Simulation summary

## UAuSn (P63/mmc), (11-20) surface, 7.5 Å film
DFT (LDA) results
density of electronic states g(E) within roughly 0.2 eV on either side of the Fermi level: 1.733 states/eV per atom
spin polarization ratio near the Fermi energy: 61.93 %
maximum spin magnetic moment on a single atom: 2.364 Bohr magnetons

## CaHOAt (C2/m, no. 12), (010) facet, 10.4 Å thick film
DFT-r2SCAN results
CBM depth below vacuum: 1.98 eV